bare a-InGaZnO4, surface In atom (bonded to 3 O, and to O of the adsorbate; 1.5 Å below the adsorbate-free surface's top heavy atom) beside reacted H2O (split into OH (on Ga and In) and H (on O)), areal coverage of 0.86 per square nanometer by r2SCAN+rVV10 (remark: one small patch, and a learned potential made the glass; other products may be lower) -> shortest bond length In-O 1.97 Å, longest bond length In-O 2.24 Å, bond length In-O (to the adsorbate) 2.14 Å
OH-terminated bixbyite In2O3(111) with a bridging OH density of 3.4 nm⁻², surface In atom (bonded to 5 O, and to S of the adsorbate; 1.6 Å below the adsorbate-free surface's top heavy atom) beside reacted EtSH (split into C2H5S (on In) and H (on O)), areal coverage of 0.56 per square nanometer by r2SCAN+rVV10 (remark: other products may be lower) -> shortest bond length In-O 2.10 Å, longest bond length In-O 2.39 Å, bond length In-S (to the adsorbate) 2.53 Å